First-principles data

| Formula | Space group | Case | Method | Work function Φ [eV] |
|---|---|---|---|---|
| Ca5Sm2Rh | P21/m | (102) surface | PBEsol | 2.79 |